DFT results

delta′-Ti$_2$N (No. 141), (110) face, t$_{film}$ = 5.8 Å / DFT (PBEsol) / electron work function: 3.33 eV
NbP (No. 109), (110) face, t$_{film}$ = 5.9 Å / revPBE / electron work function: 3.71 eV
ZrTiSi$_2$ (No. 26), (010) face, t$_{film}$ = 15.5 Å / DFT (PBEsol) / electron work function: 3.51 eV
CoAgAl (No. 156), (11$\bar{2}$0) face, t$_{film}$ = 5.6 Å / DFT (PBE) / electron work function: 4.16 eV
Ba$_2$Ca$_5$ (No. 12), (100) face, t$_{film}$ = 13.1 Å / DFT (PBEsol) / electron work function: 2.66 eV
GeSiCSn (R3m), (11-20) surface, 5.7 Å film / DFT (PBEsol) / electron work function: 4.85 eV
NbSnS$_4$ (No. 10), ultrathin sheet, layer count 1 / DFT (LDA) / electron work function: 5.95 eV
Ti$_2$CoNiSi$_2$ (No. 31), (100) face, t$_{film}$ = 3.7 Å / DFT (PBE) / electron work function: 4.53 eV
RuO2 (P42/mnm), (001) surface, 4.6 Å film / DFT (PBEsol) / electron work function: 4.46 eV [lab value: RuO2 (P42/mnm): work function 5.1 eV]
Cu$_2$NiSn (No. 63), (001) face, t$_{film}$ = 6.5 Å / AM05 / electron work function: 4.40 eV
Mn2SiGe (P21), (100) surface, 4.6 Å film / DFT (PBE) / electron work function: 4.36 eV
ZrGe (No. 194), (10$\bar{1}$0) face, t$_{film}$ = 6.6 Å / DFT (PBEsol) / electron work function: 4.10 eV
L12 CuNi$_3$, (111) face, t$_{film}$ = 6.0 Å / DFT (PBEsol) / electron work function: 5.19 eV
HfNi$_4$As$_2$ (No. 136), (001) face, t$_{film}$ = 7.5 Å / r2SCAN+rVV10 / electron work function: 4.70 eV
TiSi, (010) thin film, around 9 angstroms thick, outermost silicon swapped out for carbon / DFT (LDA) / electron work function: 3.00 eV
ZrSnSe$_4$ (No. 10), ultrathin sheet, number of layers: 2 / rev-vdW-DF2 / electron work function: 6.07 eV